Calculated properties

DFT (PBE) run on Tl12NFBr8 (P4/m), +4.5% shear strain between [001] and [100] finished: hole mass (harmonic mean over directions) = 0.458 m_e, energy relative to the unstrained cell = 1.288 meV/atom, shear stress = 0.252 GPa
DFT (PBEsol) run on LaYLu2O6 (Pm, monoclinic), +1% strain applied along the [100] axis finished: hole mass (harmonic mean over directions) = 1.065 m_e, energy relative to the unstrained cell = 0.482 meV/atom, uniaxial stress, positive in tension = 1.274 GPa
GLLB-SC run on SnGeSi2O8 (P1), +1.5% uniaxial strain along [001] (remark: doubtful) finished: hole mass (harmonic mean over directions) = 7.882 m_e
revPBE run on YSc2InN4 (P4mm, tetragonal), under an applied pressure of 7.5 GPa finished: hole mass (harmonic mean over directions) = 0.396 m_e